Relaxed structures from a DFT study of interstitial Ni at the perfect basal screw dislocation in GaN (P63mc)

They can include metastable forms and reference structures, such as a clean host or a free molecule. Learned potentials proposed many of the starting structures, and made any amorphous part.

The defect in the dipole's cell (Ga288N288Ni, charge +1, net moment 1 μB), relaxed in r2SCAN:
577
Lattice="16.6421 -15.5336 1.5917 16.5744 15.5336 -1.592 0 0 12.7345" pbc="T T T"
N 23.273 7.421 -0.719
Ga 10.371 8.067 -0.612
N 12.212 7.444 -0.467
Ga 21.438 8.093 -0.532
N 21.441 10.043 -0.504
Ga 12.224 10.651 -0.471
N 21.436 4.848 -0.428
Ga 12.22 5.495 -0.414
N 17.74 7.456 -0.416
Ga 15.899 8.09 -0.399
N 15.905 10.039 -0.397
Ga 17.742 10.681 -0.398
N 15.905 4.863 -0.317
Ga 17.737 5.508 -0.332
N 17.74 12.63 -0.321
Ga 15.903 13.263 -0.29
N 12.201 2.262 -0.185
Ga 15.887 2.913 -0.151
Ga 21.321 2.904 -0.215
N 23.03 2.08 -0.133
N 17.722 2.272 -0.146
N 15.927 -0.32 0.135
Ga 17.753 0.324 0.113
N 21.426 -0.382 0.244
Ga 12.237 0.318 0.179
N 3.862 2.276 0.21
Ga 29.75 2.909 0.186
N 17.768 -2.906 0.329
Ga 15.927 -2.27 0.3
N 12.245 -2.916 0.385
Ga 21.44 -2.327 0.446
N 10.428 -0.322 0.374
N 26.015 2.218 0.351
Ga 10.412 -2.265 0.526
N 10.405 -5.492 0.642
Ga 23.233 0.125 0.626
Ga 7.609 2.904 0.564
N 7.612 4.853 0.618
Ga 26.053 5.485 0.602
Ga 23.308 -4.874 0.692
N 23.297 -2.917 0.698
Ga 6.702 -4.841 0.925
N 24.221 4.82 0.936
Ga 24.203 8.084 0.853
N 27.024 -5.516 0.968
N 6.692 -2.89 0.957
Ga 9.444 5.483 0.973
N 9.433 7.436 0.966
Ga 27.046 -2.319 1.117
Ga 24.223 2.88 1.096
N 20.504 7.453 1.071
Ga 13.138 8.078 1.133
N 13.146 10.027 1.127
Ga 20.508 10.681 1.104
N 28.877 -2.935 1.226
Ga 4.857 -2.267 1.171
N 9.391 2.249 1.244
N 13.146 4.857 1.201
Ga 20.499 5.508 1.171
N 14.979 7.45 1.193
Ga 18.663 8.094 1.168
N 18.669 10.043 1.183
Ga 14.983 10.67 1.199
N 27.11 -0.372 1.348
Ga 6.645 0.354 1.316
N 18.662 4.869 1.264
Ga 14.98 5.501 1.262
N 14.987 12.619 1.288
Ga 18.664 13.268 1.278
N 4.84 -0.317 1.39
N 20.415 2.256 1.409
Ga 13.13 2.91 1.397
Ga 18.609 2.92 1.443
N 32.544 -0.32 1.463
Ga 1.157 0.328 1.483
Ga 28.903 0.308 1.457
N 14.963 2.268 1.455
N 15.005 -13.266 1.721
N 18.664 -0.328 1.741
Ga 14.994 0.32 1.708
Ga 18.683 -12.612 1.752
N 13.172 -0.323 1.785
Ga 20.477 0.321 1.767
N 28.829 2.257 1.774
Ga 4.796 2.927 1.842
N 18.697 -10.662 1.912
Ga 15.017 -10.032 1.914
N 15.006 -2.911 1.906
Ga 18.68 -2.278 1.921
Ga 27.009 2.905 1.933
N 13.178 -10.678 1.972
Ga 20.534 -10.023 2.003
N 15.007 -8.083 1.989
Ga 18.691 -7.444 2.012
N 18.691 -5.494 2.005
Ga 15.007 -4.86 1.991
N 20.517 -2.921 2.044
Ga 13.168 -2.271 1.951
Ga 9.443 0.321 1.957
N 6.59 2.244 2.028
N 20.532 -8.074 2.104
Ga 13.169 -7.447 2.05
N 13.17 -5.5 2.066
Ga 20.531 -4.872 2.093
N 9.465 -8.098 2.212
Ga 9.471 -4.85 2.246
N 9.462 -2.903 2.159
N 24.31 -0.375 2.21
N 26.998 4.848 2.153
Ga 6.663 5.486 2.202
Ga 24.237 -7.462 2.319
N 24.245 -5.507 2.303
Ga 24.262 -2.319 2.319
N 7.635 -5.497 2.49
Ga 26.089 -4.89 2.55
Ga 7.641 -2.251 2.539
Ga 23.266 5.492 2.541
N 23.271 7.44 2.466
N 10.387 4.849 2.604
Ga 10.369 8.07 2.574
Ga 21.432 8.093 2.648
N 26.085 -2.942 2.659
N 12.21 7.444 2.717
N 21.439 10.043 2.678
Ga 12.217 10.658 2.712
N 3.926 -2.902 2.761
Ga 29.796 -2.283 2.845
N 7.687 -0.31 2.755
N 23.186 2.214 2.771
Ga 10.375 2.906 2.834
N 21.431 4.865 2.757
Ga 12.219 5.495 2.77
N 17.739 7.458 2.767
Ga 15.898 8.09 2.784
N 15.905 10.039 2.788
Ga 17.743 10.68 2.784
Ga 26.077 0.302 2.894
Ga 21.39 2.912 2.933
N 15.9 4.864 2.867
Ga 17.733 5.511 2.85
N 17.742 12.629 2.862
Ga 15.906 13.263 2.895
N 2.083 -0.316 3.049
N 29.816 -0.333 3.026
Ga 3.906 0.341 3.031
N 12.2 2.262 2.998
N 17.696 2.27 3.049
Ga 15.871 2.916 3.038
Ga 31.634 0.32 3.08
N 17.762 -13.26 3.321
Ga 15.933 -12.619 3.327
N 15.912 -0.322 3.322
Ga 17.733 0.324 3.3
N 21.444 -0.329 3.409
Ga 12.235 0.318 3.361
N 3.864 2.276 3.394
Ga 29.764 2.913 3.371
N 15.938 -10.67 3.492
Ga 17.775 -10.026 3.51
N 17.759 -2.909 3.518
Ga 15.92 -2.271 3.485
N 26.01 2.246 3.51
N 21.463 -10.656 3.597
Ga 12.259 -10.031 3.588
N 12.24 -8.084 3.648
N 17.769 -8.077 3.597
Ga 15.93 -7.444 3.581
N 15.929 -5.495 3.585
Ga 17.767 -4.859 3.588
N 12.244 -2.917 3.568
Ga 21.457 -2.285 3.629
N 10.426 -0.322 3.557
Ga 23.248 0.346 3.595
Ga 21.463 -7.451 3.713
N 21.466 -5.499 3.699
Ga 12.244 -4.863 3.663
Ga 10.412 -2.264 3.708
Ga 7.609 2.904 3.749
Ga 10.401 -7.445 3.79
N 10.403 -5.497 3.822
N 7.613 4.854 3.804
Ga 26.06 5.505 3.782
N 23.302 -8.094 3.889
Ga 23.305 -4.873 3.875
N 23.289 -2.92 3.878
Ga 24.205 8.1 4.033
Ga 6.702 -4.843 4.104
N 6.692 -2.891 4.139
N 24.227 4.865 4.119
N 27.02 -5.513 4.153
Ga 24.226 2.924 4.166
Ga 9.444 5.486 4.157
N 9.432 7.439 4.151
Ga 27.033 -2.285 4.284
Ga 20.492 5.515 4.345
N 20.501 7.461 4.254
Ga 13.135 8.083 4.316
N 13.142 10.032 4.309
Ga 20.506 10.686 4.286
N 28.863 -2.926 4.407
Ga 4.857 -2.267 4.353
N 9.392 2.249 4.429
N 13.143 4.859 4.385
N 18.658 4.873 4.446
Ga 14.975 5.504 4.445
N 14.976 7.453 4.376
Ga 18.66 8.098 4.351
N 18.668 10.046 4.367
Ga 14.98 10.673 4.381
N 27.056 -0.335 4.455
Ga 6.646 0.354 4.499
N 14.981 12.622 4.47
Ga 18.664 13.27 4.461
N 4.841 -0.318 4.574
Ga 28.87 0.311 4.617
N 14.953 2.269 4.643
N 20.442 2.272 4.557
Ga 13.123 2.912 4.582
Ga 18.622 2.924 4.609
N 32.553 -0.322 4.653
Ga 1.162 0.329 4.669
N 15.016 -13.265 4.907
Ga 18.685 -12.611 4.935
N 18.666 -0.32 4.917
Ga 14.983 0.321 4.892
Ga 20.48 0.339 4.929
N 28.827 2.261 4.948
N 13.164 -0.324 4.969
Ga 4.796 2.928 5.026
N 18.698 -10.661 5.096
Ga 15.021 -10.029 5.098
N 15.002 -2.911 5.091
Ga 13.165 -2.271 5.135
Ga 18.681 -2.272 5.101
Ga 9.444 0.322 5.141
Ga 27.01 2.915 5.084
N 13.185 -10.674 5.155
Ga 20.535 -10.022 5.188
N 15.008 -8.081 5.173
Ga 13.17 -7.443 5.232
Ga 18.694 -7.44 5.196
N 18.695 -5.49 5.189
Ga 15.006 -4.859 5.175
N 20.522 -2.902 5.219
N 6.59 2.244 5.213
N 20.532 -8.074 5.29
N 13.169 -5.497 5.25
Ga 20.534 -4.858 5.272
N 9.464 -2.9 5.341
N 24.311 -0.331 5.259
N 27.004 4.856 5.33
N 9.467 -8.082 5.396
Ga 9.474 -4.847 5.426
Ga 6.663 5.49 5.386
Ga 24.237 -7.455 5.504
N 24.245 -5.499 5.486
Ga 24.252 -2.278 5.468
N 23.267 7.469 5.645
N 7.636 -5.485 5.673
Ga 26.084 -4.87 5.728
Ga 7.642 -2.25 5.721
Ga 23.262 5.529 5.702
N 26.075 -2.916 5.829
N 23.174 2.232 5.82
N 10.387 4.851 5.788
Ga 10.367 8.08 5.756
Ga 21.427 8.11 5.828
N 3.926 -2.899 5.944
N 7.689 -0.309 5.938
N 21.43 4.888 5.938
N 12.208 7.449 5.901
N 17.737 7.462 5.95
N 21.437 10.055 5.862
Ga 12.215 10.664 5.895
Ga 29.788 -2.279 6.023
Ga 26.066 0.311 6.032
Ga 10.374 2.907 6.02
N 15.898 4.866 6.049
Ga 12.218 5.499 5.955
Ga 17.728 5.515 6.03
Ga 15.896 8.093 5.967
N 15.903 10.042 5.97
Ga 17.741 10.684 5.967
N 17.739 12.633 6.045
Ga 21.383 2.939 6.089
Ga 15.902 13.265 6.077
N 2.085 -0.315 6.236
N 29.798 -0.328 6.191
Ga 3.907 0.343 6.215
N 12.2 2.264 6.185
N 17.701 2.274 6.22
Ga 15.872 2.918 6.217
Ga 31.624 0.32 6.257
N 17.767 -13.259 6.506
Ga 15.941 -12.617 6.511
N 15.908 -0.321 6.501
Ga 12.236 0.319 6.547
Ga 17.725 0.328 6.472
Ga 29.77 2.914 6.542
N 21.434 -0.308 6.574
Ga 23.231 0.369 6.626
N 3.864 2.277 6.578
N 15.942 -10.668 6.677
Ga 17.778 -10.023 6.693
N 17.761 -2.906 6.699
Ga 15.921 -2.27 6.668
N 10.427 -0.32 6.742
N 26.014 2.26 6.663
N 21.464 -10.655 6.781
Ga 12.264 -10.026 6.768
N 12.242 -8.079 6.831
N 17.771 -8.074 6.781
Ga 15.932 -7.441 6.765
N 15.931 -5.493 6.769
Ga 12.246 -4.858 6.847
Ga 17.768 -4.856 6.771
N 12.245 -2.914 6.753
Ga 21.457 -2.269 6.807
Ga 21.465 -7.442 6.896
N 21.47 -5.486 6.879
Ga 10.413 -2.261 6.892
Ga 7.609 2.906 6.933
Ga 10.406 -7.433 6.97
N 10.405 -5.488 7.005
N 23.295 -2.887 7.048
N 7.612 4.855 6.986
Ga 26.069 5.525 6.952
N 23.302 -8.089 7.073
Ga 23.308 -4.849 7.053
Ga 24.234 2.975 7.179
Ga 24.208 8.118 7.211
N 27.015 -5.499 7.333
Ga 6.701 -4.835 7.287
N 6.692 -2.885 7.322
N 24.23 4.902 7.271
Ga 9.442 5.489 7.339
N 9.43 7.442 7.331
N 20.496 7.479 7.435
Ga 4.856 -2.264 7.537
Ga 27.027 -2.278 7.456
Ga 20.478 5.538 7.519
Ga 13.136 8.085 7.499
Ga 18.654 8.105 7.534
N 13.143 10.034 7.49
Ga 20.503 10.691 7.47
N 28.858 -2.92 7.588
N 27.045 -0.326 7.612
N 9.391 2.25 7.613
N 13.146 4.859 7.569
N 18.654 4.88 7.627
Ga 14.979 5.504 7.631
N 14.977 7.454 7.561
N 18.665 10.052 7.55
Ga 14.98 10.674 7.564
Ga 18.662 13.271 7.645
Ga 6.646 0.355 7.683
N 20.434 2.29 7.722
N 14.98 12.624 7.652
N 4.841 -0.316 7.758
N 32.544 -0.319 7.832
Ga 28.867 0.309 7.789
N 14.963 2.271 7.828
Ga 13.129 2.913 7.767
Ga 18.612 2.932 7.783
Ga 1.156 0.33 7.851
N 15.018 -13.265 8.086
Ga 18.685 -12.61 8.121
N 18.648 -0.32 8.088
Ga 14.992 0.323 8.08
Ga 20.441 0.354 8.08
N 28.843 2.258 8.119
N 13.171 -0.321 8.155
Ga 4.796 2.929 8.21
Ga 27.041 2.913 8.22
N 13.187 -10.673 8.336
N 18.699 -10.66 8.28
Ga 15.023 -10.028 8.281
N 15.005 -2.908 8.276
Ga 13.168 -2.268 8.319
Ga 18.683 -2.271 8.282
Ga 9.444 0.322 8.326
Ga 20.536 -10.019 8.371
N 15.009 -8.079 8.356
Ga 13.173 -7.441 8.416
Ga 18.695 -7.437 8.38
N 13.171 -5.495 8.434
N 18.697 -5.486 8.373
Ga 15.008 -4.857 8.359
N 20.528 -2.896 8.398
N 24.297 -0.293 8.412
N 6.59 2.245 8.396
N 20.534 -8.069 8.472
Ga 20.536 -4.852 8.452
N 9.465 -2.895 8.525
N 27.002 4.854 8.503
N 9.471 -8.067 8.577
Ga 9.476 -4.839 8.609
Ga 6.663 5.49 8.568
Ga 24.237 -7.447 8.685
N 24.244 -5.487 8.665
Ga 24.243 -2.242 8.651
N 23.15 2.384 8.82
N 23.265 7.494 8.821
N 7.638 -5.472 8.856
Ga 26.082 -4.856 8.91
Ga 7.641 -2.249 8.906
Ga 23.245 5.569 8.854
Ga 10.369 8.076 8.934
N 26.069 -2.896 9.011
N 10.387 4.852 8.97
Ga 21.42 8.115 9.015
N 21.434 10.059 9.046
N 3.924 -2.895 9.128
N 7.688 -0.308 9.123
N 21.418 4.931 9.115
Ga 12.219 5.497 9.137
N 12.209 7.448 9.083
N 17.74 7.462 9.137
Ga 12.217 10.663 9.077
Ga 29.786 -2.277 9.205
Ga 26.067 0.292 9.2
Ga 10.375 2.908 9.203
Ga 21.353 3.004 9.246
N 15.905 4.865 9.235
Ga 17.736 5.515 9.219
Ga 15.898 8.093 9.152
N 15.904 10.042 9.154
Ga 17.741 10.684 9.153
N 17.739 12.633 9.229
Ga 15.901 13.265 9.26
N 2.081 -0.313 9.418
N 29.792 -0.325 9.369
Ga 3.905 0.343 9.399
Ga 31.619 0.321 9.438
N 12.201 2.264 9.368
N 17.72 2.275 9.409
Ga 15.885 2.916 9.404
Ga 23.081 0.547 9.566
N 17.762 -13.258 9.69
Ga 15.933 -12.618 9.697
N 15.925 -0.317 9.69
N 21.395 -0.301 9.709
Ga 12.237 0.32 9.731
Ga 17.749 0.328 9.669
Ga 29.749 2.913 9.738
N 26.073 2.241 9.813
N 3.862 2.277 9.761
N 15.939 -10.669 9.862
Ga 12.267 -10.026 9.948
Ga 17.776 -10.024 9.877
Ga 15.931 -7.441 9.949
N 12.246 -2.912 9.937
N 17.765 -2.901 9.884
Ga 15.925 -2.268 9.852
N 10.428 -0.32 9.927
N 21.464 -10.654 9.964
N 12.242 -8.08 10.014
N 17.77 -8.075 9.963
N 15.932 -5.492 9.953
Ga 12.248 -4.856 10.032
Ga 17.77 -4.853 9.955
Ga 21.469 -2.262 9.984
Ga 24.376 3.124 10.044
Ga 21.467 -7.442 10.077
N 21.475 -5.486 10.059
Ga 10.413 -2.262 10.078
Ga 7.609 2.905 10.115
Ga 26.1 5.55 10.136
Ga 10.411 -7.423 10.152
N 10.406 -5.481 10.188
Ga 23.311 -4.845 10.235
N 23.307 -2.872 10.238
N 7.613 4.855 10.169
N 23.303 -8.088 10.253
N 24.238 4.95 10.417
Ga 24.203 8.096 10.409
N 27.019 -5.505 10.507
Ga 6.701 -4.838 10.475
N 6.692 -2.887 10.508
Ga 9.443 5.488 10.522
N 9.433 7.442 10.514
Ga 27.03 -2.282 10.646
N 20.502 7.471 10.628
Ga 4.856 -2.266 10.722
Ga 20.494 5.529 10.727
N 14.978 7.451 10.744
Ga 13.138 8.081 10.681
Ga 18.66 8.102 10.722
N 13.144 10.03 10.672
N 18.667 10.049 10.735
Ga 14.981 10.673 10.748
Ga 20.506 10.686 10.659
N 28.863 -2.92 10.771
N 27.047 -0.326 10.803
N 9.391 2.25 10.796
N 13.147 4.858 10.751
N 18.667 4.871 10.815
Ga 14.98 5.502 10.814
N 14.982 12.623 10.837
Ga 18.662 13.27 10.829
N 4.84 -0.316 10.941
Ga 6.645 0.354 10.867
N 20.488 2.278 10.907
Ga 13.131 2.911 10.949
N 32.541 -0.318 11.013
Ga 1.154 0.329 11.034
Ga 28.868 0.316 10.971
N 14.964 2.27 11.009
Ga 18.643 2.92 10.973
N 15.004 -13.264 11.273
Ga 18.683 -12.611 11.304
N 13.173 -0.321 11.338
N 18.7 -0.312 11.286
Ga 14.995 0.322 11.262
Ga 20.531 0.335 11.306
N 28.806 2.262 11.319
Ni 24.167 1.337 11.449
Ga 4.796 2.928 11.393
N 13.178 -10.675 11.522
N 18.698 -10.66 11.463
Ga 15.018 -10.03 11.466
N 15.007 -8.081 11.54
Ga 15.008 -4.858 11.543
N 15.006 -2.909 11.459
Ga 13.169 -2.269 11.503
Ga 18.691 -2.267 11.466
Ga 9.444 0.322 11.509
Ga 26.979 2.901 11.488
Ga 20.535 -10.021 11.554
Ga 13.169 -7.445 11.602
Ga 18.693 -7.441 11.562
N 13.17 -5.498 11.619
N 18.696 -5.49 11.554
Ga 20.535 -4.864 11.63
N 20.53 -2.908 11.567
N 6.59 2.244 11.579
N 20.534 -8.071 11.653
N 9.463 -2.901 11.71
N 26.984 4.845 11.695
N 9.478 -8.057 11.759
N 24.247 -5.492 11.847
Ga 9.473 -4.848 11.797
Ga 6.663 5.488 11.751
Ga 24.237 -7.452 11.866
Ga 24.279 -2.326 11.861
N 7.635 -5.488 12.045
N 24.471 -0.426 11.992
Ga 26.098 -4.887 12.097
Ga 7.641 -2.25 12.09
Ga 23.274 5.463 12.089
N 26.108 -2.943 12.204
N 10.388 4.85 12.153
N 3.925 -2.898 12.314
N 7.687 -0.309 12.306
Ga 29.788 -2.279 12.39
Ga 10.375 2.907 12.385
Ga 26.214 0.23 12.522
N 2.081 -0.315 12.6
N 29.788 -0.326 12.557
Ga 3.905 0.342 12.582
Ga 31.619 0.319 12.623
N 17.76 -13.259 12.873
Ga 15.931 -12.619 12.879
N 15.937 -10.67 13.044
N 21.463 -10.655 13.147
Ga 12.256 -10.036 13.14
Ga 17.774 -10.027 13.06
N 17.769 -8.077 13.146
Ga 15.931 -7.444 13.132
N 15.932 -5.494 13.136
Ga 17.77 -4.858 13.137
N 12.238 -8.088 13.2
N 21.465 -5.493 13.246
Ga 12.245 -4.86 13.216
Ga 21.463 -7.448 13.262
N 23.302 -8.091 13.436
Ga 10.405 -7.436 13.35
